DFT results

Pd4S (P-421c) by DFT (r2SCAN) => magnetic moment 0.00 μB per atom
VP2O7 (Fdd2) by r²SCAN+U => magnetic moment 0.00 μB per atom
ilmenite-type zinc metatitanate (R3̄) by DFT (r2SCAN) => magnetic moment 0.00 μB per atom
Hf3 S4 (R3m) by DFT (r2SCAN) (remark: the magnetic order is undecided) => magnetic moment 0.00 μB per atom
La1 S1 Se1 (P2₁/c) by DFT (r2SCAN) => magnetic moment 0.00 μB per atom
Hg4 K3 Rb1 Sb4 Se2 Te10 (Pm) by r²SCANh => magnetic moment 0.00 μB per atom
ZrCuAl4 (I4/mmm) by DFT (r2SCAN) => magnetic moment 0.00 μB per atom
Fe3 Ru1 S8 (R3̄) by r²SCAN+rVV10 => magnetic moment 0.00 μB per atom